DFT results

[RPBE] NbZrCaKO₆ (space group F4̄3m, #216) (remark: doubtful: it includes the strain energy of another functional's geometry): ΔE_f = -2.68 eV atom⁻¹
[WC] SnCs₂GeCl₆ (space group P4/mmm, #123) (remark: doubtful: it includes the strain energy of another functional's geometry): ΔE_f = -1.59 eV atom⁻¹
[DFT-PBEsol] Mo₅Nb₂Ti (space group Cm, #8) (remark: doubtful: it includes the strain energy of another functional's geometry): ΔE_f = -0.10 eV atom⁻¹
[MACE-MPA-0+D3(BJ) (machine-learned potential)] RbBa4Sb3O (space group I4/mcm): ΔE_f = -1.36 eV atom⁻¹
[DFT-PBE] HfV2O6 (space group C222), spins ferromagnetic: ΔE_f = -2.65 eV atom⁻¹
[DFT (r2SCAN)] Li₂MgP (space group Pnma, #62): ΔE_f = -0.55 eV atom⁻¹
[DFT (LDA)] MgTiS3 (space group P1) (remark: doubtful: it includes the strain energy of another functional's geometry): ΔE_f = -1.38 eV atom⁻¹
[PET-OMat-S (machine-learned potential)] Y3InAlN5 (space group Cm): ΔE_f = -1.14 eV atom⁻¹
[PET-OMAD-S (machine-learned potential)] WVHfC₂ (space group R3m, #160): ΔE_f = -0.47 eV atom⁻¹
[rev-vdW-DF2] Tl₂NCl (space group Pmn2₁, #31): ΔE_f = 0.01 eV atom⁻¹
[vdW-DF2] SrBaSb₄O₁₂ (space group P2/m, #10) (remark: doubtful: it includes the strain energy of another functional's geometry): ΔE_f = -1.77 eV atom⁻¹
[optB88-vdW] NbNaO₂ (space group P6₃/mmc, #194) (remark: doubtful: it includes the strain energy of another functional's geometry): ΔE_f = -2.54 eV atom⁻¹
[DFT-PBE] HfZrN2 (space group P-6m2): ΔE_f = -1.37 eV atom⁻¹
[PBE+D3(BJ)] rock-salt CdTe (space group Fm-3m) (remark: doubtful: it includes the strain energy of another functional's geometry): ΔE_f = -0.26 eV atom⁻¹; vs expt.: CdTe (F-43m): formation enthalpy = -0.479 eV/atom (single crystal, 298 K)
[DFT-PBEsol] NiHfSi (space group F4̄3m, #216): ΔE_f = -0.86 eV atom⁻¹
[DFT-PBE] LiPt2In3 (space group R3m): ΔE_f = -0.48 eV atom⁻¹
[optB88-vdW] AlInSe₃ (space group C2/m, #12) (remark: doubtful: it includes the strain energy of another functional's geometry): ΔE_f = -0.68 eV atom⁻¹
[DFT (r2SCAN)] V₂Te₃ (space group P3̄1c, #163) (remark: doubtful: it includes the strain energy of another functional's geometry): ΔE_f = -0.51 eV atom⁻¹
[MACE-MPA-0 (machine-learned potential)] Zn₄Cd₂S₃Te₃ (space group Cm, #8): ΔE_f = -0.56 eV atom⁻¹
[SCAN] ZrSi4C3Ge2 (space group P3m1) (remark: doubtful: it includes the strain energy of another functional's geometry): ΔE_f = 0.04 eV atom⁻¹
[DFT (LDA)] w-BN (space group P63mc): ΔE_f = -1.62 eV atom⁻¹; vs expt.: formation enthalpy = -262 kJ/mol (w-BN (wurtzitic), 298 K, derived from measured w-BN to h-BN transformation enthalpy, differential scanning calorimetry)
[DFT (r2SCAN)] Sc₃BN₄ (space group P2₁/m, #11): ΔE_f = -1.60 eV atom⁻¹
[DFT-PBE] Hf₃ZrSi₄ (space group Pmmm, #47) (remark: doubtful: it includes the strain energy of another functional's geometry): ΔE_f = -0.48 eV atom⁻¹
[PBEsol+D3(BJ)] Ga₃InS₄ (space group P3m1, #156) (remark: doubtful: it includes the strain energy of another functional's geometry): ΔE_f = -0.68 eV atom⁻¹
[DFT-PBEsol] Ti₄GeSi (space group P6̄m2, #187) (remark: doubtful: it includes the strain energy of another functional's geometry): ΔE_f = -0.67 eV atom⁻¹
[PET-OMat-S (machine-learned potential)] PdPtMnFe₉ (space group Pm, #6): ΔE_f = 0.03 eV atom⁻¹
[DFT-PBEsol] LaYSc2O6 (space group I-42m): ΔE_f = -3.54 eV atom⁻¹
[WC] pyrochlore cadmium pyroniobate: ΔE_f = -2.23 eV atom⁻¹
[DFT-PBEsol] CuAl (space group P4/nmm, #129): ΔE_f = -0.14 eV atom⁻¹; vs expt.: CuAl (C2/m): formation enthalpy = -9.8 kcal/mol (298 K)
[DFT-PBEsol] Hf₆CN₅ (space group C2/m, #12): ΔE_f = -1.86 eV atom⁻¹
[DFT-PBEsol] Sc₃GaO₆ (space group R3, #146): ΔE_f = -3.19 eV atom⁻¹
[PET-OMat-S (machine-learned potential)] Y4Ga3AlN8 (space group P3m1): ΔE_f = -1.00 eV atom⁻¹